Calculated properties

We ran GGA-PBEsol on Mg diffusion along the coincidence interface of Cu(111) with bcc Ta(110) (matched at 14:10 surface cells, rotated by 10.2°, Ta strained by 3.1% and -2.7%) (remark: the same calculation in r2SCAN missed its lab check; an idealized interface) and found that its Em of the Mg–vacancy complex on Cu sites, ∥ [-101] is 1.31 eV and its Em of the Mg–vacancy complex on Cu sites, ∥ [1-21] is 1.31 eV.

We ran GGA-PBEsol on Mg diffusion along the Cu(111)/Ta-terminated WC-type TaN(0001) coincidence interface (matched at 4:3 surface cells, rotated by 30°, TaN strained by -0.6% and -0.6%) (remark: the same calculation in r2SCAN missed its lab check; an idealized interface) and found that its Em of the Mg–vacancy complex on Cu sites, ∥ [-101] is 0.96 eV and its Em of the Mg–vacancy complex on Cu sites, ∥ [1-21] is 0.96 eV.